Simulation summary

HSE06 predicts that CuAgF₆ (P312, no. 149) has a theoretical energy band gap of 2.2 eV.

HSE06 predicts that YPt2Sn (Fm-3m) has a formation energy per atom of -1.0 eV/atom.

PBEsol+DMFT predicts that RuTiO₃ (R-3, no. 148) has a largest long-lived d-shell local moment in the paramagnetic state of 0.042 Bohr magnetons and a maximum instantaneous local moment of a d shell of 1.141 Bohr magnetons.

HSE06 gives Sr₂RbCsP₂ (P4mm, no. 99) a volume of 38 Å³ per atom.

HSE06 gives W₂GeP (Cmm2, no. 35) a volume of 14 Å³ per atom.

r2SCAN predicts that Zn₄MoHf (F-43m, no. 216) has a mass density of 10.07 g/cm3, an average nearest-neighbor distance of 2.635 Å, a lattice parameter along the a axis of 7.071 Å and an average distance from the Hf site to its 16 nearest neighbors of 2.965 Å.

r2SCAN+D3(BJ) predicts that PH₂F₃ (Cmcm, no. 63) (pressure: 1.5 GPa) (remark: doubtful: it relaxed to a cell whose proportions differ from the given one's by over 8%; without LO-TO splitting) has a maximum zone-center phonon frequency (no LO-TO splitting) of 2680 cm⁻¹.

HSE06 gives CsLiH2 (R3m) (remark: doubtful) a mh* (harmonic average over directions) of 0.887 m_e.

HSEsol predicts that VNi (Pm-3m, no. 221) (fixed MoV cell) has a density of states within about 0.2 eV of the Fermi energy of 0.487 states/eV per atom, a near-EF spin polarization of 98.49 % and a max. atomic spin moment ms of 1.847 Bohr magnetons.

PBEsol gives GaTi₂C (R3m, no. 160) (remark: without LO-TO splitting) a maximum zone-center phonon frequency (no LO-TO splitting) of 668 cm⁻¹.

GFN1-xTB (tight binding) gives Al₄P₂AsSb (Pmm2, no. 25) a bulk modulus B of 70 GPa.

HSE03 gives Pb₆S₅Se (P-3m1, no. 164) a theoretical direct band gap of 0.729 eV.